| formula | space group | theory | vibrational free energy (50 K) [meV/atom] | vibrational free energy (100 K) [meV/atom] | vibrational free energy (200 K) [meV/atom] | vibrational free energy (298 K) [meV/atom] | vibrational free energy (600 K) [meV/atom] | vibrational free energy (1000 K) [meV/atom] |
|---|---|---|---|---|---|---|---|---|
| NdMgSi2 | I41/amd | r²SCAN | 40 | 38 | 23 | -2 | -118 | -332 |
| ZrGeTe$_{4}$ | Cmc2$_{1}$ | r2SCAN+rVV10 | 22 | 16 | -10 | -48 | -206 | -477 |
| CaGa4O7 | Pmn21 | r²SCAN | 68 | 66 | 55 | 36 | -55 | -232 |
| Ca2OsO6 | P42/mnm | r²SCAN | 67 | 65 | 55 | 38 | -51 | -224 |
| Ga$_{2}$Al$_{2}$GeO$_{8}$ | C2/m | r²SCAN | 83 | 82 | 77 | 65 | -3 | -147 |
| GaAsO$_{4}$ | C222$_{1}$ | r²SCAN | 78 | 75 | 65 | 48 | -39 | -207 |
| CdAu2F8 | P4/mcc | r²SCAN | 49 | 45 | 30 | 5 | -111 | -320 |
| Ca$_{2}$GaSbO$_{6}$ | P2$_{1}$/c | r²SCAN | 65 | 64 | 56 | 41 | -43 | -210 |
| NiAs-type TiS | - | r²SCAN | 48 | 47 | 37 | 18 | -80 | -269 |
| SrPdO$_{3}$ | Cmcm | r²SCAN | 64 | 62 | 54 | 38 | -48 | -217 |
| In2MoO6 | P42/mnm | r²SCAN | 64 | 63 | 53 | 36 | -52 | -226 |
| ZnRuTeO6 | P42nm | r²SCAN | 71 | 70 | 63 | 49 | -29 | -188 |
| Ti3P-type Nb$_{3}$Si | P4$_{2}$/n | r²SCAN | 41 | 38 | 24 | 0.0 | -114 | -325 |
| TaW | Imma | r²SCAN | 28 | 24 | 5 | -25 | -162 | -403 |
| K$_{2}$MnV$_{2}$O$_{7}$ | P-42$_{1}$m | r2SCAN+U | 64 | 61 | 47 | 25 | -79 | -272 |
| AlCrW$_{2}$O$_{8}$ | P2/c | r2SCAN+U | 77 | 77 | 70 | 58 | -15 | -165 |
| BaMg$_{2}$V$_{2}$O$_{8}$ | R-3 | r²SCAN | 73 | 71 | 63 | 47 | -37 | -202 |
| SrO$_{2}$ | C2/c | r²SCAN | 54 | 52 | 39 | 18 | -86 | -281 |
| BaAg$_{2}$Ta$_{2}$O$_{7}$ | I4/mmm | r²SCAN | 52 | 49 | 34 | 10 | -102 | -307 |
| Ba$_{6}$TeS$_{5}$ | C2/m | r2SCAN+rVV10 | 22 | 16 | -10 | -47 | -206 | -476 |
| SrAg$_{2}$SnS$_{4}$ | I222 | r²SCAN | 28 | 21 | -3 | -39 | -191 | -451 |
| Zr2Pd2GaSb | I-42d | r²SCAN | 29 | 25 | 6 | -24 | -160 | -399 |
| La$_{2}$MnTiS$_{6}$ | P2$_{1}$/c | r²SCAN | 34 | 30 | 13 | -16 | -145 | -375 |
| calcite-type ZnCO$_{3}$ | - | r²SCAN | 104 | 103 | 96 | 82 | 11 | -132 |
| SrTi(BO$_{3}$)$_{2}$ | R-3 | r²SCAN | 96 | 95 | 87 | 74 | 1 | -145 |
| ZnTi(SO4)3 | R3c | r²SCAN | 94 | 93 | 84 | 69 | -8 | -160 |
| SrGaF$_{5}$ | C2/c | r²SCAN | 48 | 45 | 31 | 8 | -103 | -307 |
| Mn$_{2}$FeWO$_{6}$ | P1 | r2SCAN+U | 61 | 59 | 49 | 31 | -62 | -241 |
| CaRhF$_{6}$ | R-3 | r²SCAN | 51 | 48 | 34 | 11 | -98 | -300 |
| Nb$_{4}$Co$_{4}$Si$_{7}$ | I4/mmm | r²SCAN | 50 | 49 | 39 | 20 | -77 | -263 |
| Mg2OS | Pmmn | r²SCAN | 58 | 57 | 48 | 32 | -57 | -232 |
| Sr$_{3}$PtO$_{6}$ | R-3 | r²SCAN | 54 | 51 | 39 | 19 | -83 | -274 |